alpha-cristobalite SiO₂(001) slab (P4₁2₁2), 10.6 Å thick layer
functional: HSE06@PBE
computed band gap: 5.60 eV
observed: bulk SiO2 (quartz, P3121): band gap 9.0 eV (approximate)

brookite TiO₂(010) slab, 13.8 Å thick layer
functional: PBEsol
surface energy: 1.04 J/m2
observed: TiO2 (brookite, Pbca): mean surface energy 1 J/m² (calorimetry)